Simulation summary

otherwise H-terminated Si(001)-2×1, band of the antisymmetric Si-H stretch of SiH3 bonded to Ge (2 modes per cell) at the reacting site after the step Si2H6(g) → SiH3* + SiH3* (at neighbouring atoms of two dimers in one row (bare Si and bare Ge)), 2.4 nm² supercell by r²SCAN+rVV10 (remark: the product may have lower forms) -> mean length of the stretching bonds 1.485 Å, Cartesian force constant between the bond's two atoms (along the bond) 16.7 eV/Å²